Computed values

[rVV10] C2H5N7O4 (P21/c, #14), at 0.5 gigapascals (remark: without LO-TO splitting): top optical phonon = 3302 cm⁻¹
[DFT (r2SCAN)] Cs4PtO4 (C2/m, #12): density of states within about 0.2 eV of the Fermi level = 1.217 states/eV per atom
[AM05] CuInBr4 (I-4, #82) (remark: doubtful): hole mass (harmonic mean over directions) = 3.244 m_e
[PET-OMat-S (machine-learned potential)] Y3Ru2Au (P4/mmm, #123): elastic constant C44 = 31.62 GPa, Poisson's ratio (Hill average) = 0.332, longitudinal speed of sound in a polycrystal = 4.088 km/s, transverse speed of sound in a polycrystal = 2.049 km/s, elastic Debye temperature = 248.5 K
[r²SCAN0] C2F6Se (P21/m, #11), at 3 gigapascals: calculated band gap = 5.37 eV
[PET-MAD-S 1.6 (machine-learned potential)] AuRh7 (Fm-3m, #225): energy of formation = 0.07 eV per atom
[DFT (r2SCAN)] YGa3 (I4/mmm, #139): volume = 19.5 Å³ per atom
[DFT (r2SCAN)] Mg2Pb2SnSe5 (I4/mmm, #139), at 4 gigapascals: lattice constant a = 4.112 Å, lattice constant c = 28.65 Å, density = 6.694 g/cm³, mean distance to the nearest neighbour = 2.742 Å, shortest distance from Sn to its first shell of neighbours = 2.812 Å, longest distance from Sn to its first shell of neighbours = 2.908 Å